Calculated properties

Calculations on GaSnBiTe (R3m, no. 160) with r²SCAN+rVV10 yield a states at the Fermi level per eV per atom of its element (Te 5s) of 0.002 and a states at the Fermi level per eV per atom of its element (Te 5p) of 0.041.
Calculations on AuTi2S4 (Fd-3m, no. 227) with DFT (r2SCAN) yield a states at the Fermi level per eV per atom of its element (Au 5d) of 0.047, a states at the Fermi level per eV per atom of its element (Ti 3d) of 1.13 and a states at the Fermi level per eV per atom of its element (S 3p) of 0.077.
With r²SCAN+rVV10, we obtain for La5SiBi2 (Pnma) a states at the Fermi level per eV per atom of its element (La 5d) of 0.83, a states at the Fermi level per eV per atom of its element (La 4f) of 0.068, a states at the Fermi level per eV per atom of its element (Si 3p) of 0.14, a states at the Fermi level per eV per atom of its element (Bi 6s) of 0.007 and a states at the Fermi level per eV per atom of its element (Bi 6p) of 0.077.
Calculations on Ta4C2N (R-3m) with DFT (r2SCAN) yield a states at the Fermi level per eV per atom of its element (Ta 5d) of 0.41, a states at the Fermi level per eV per atom of its element (C 2p) of 0.067 and a states at the Fermi level per eV per atom of its element (N 2p) of 0.12.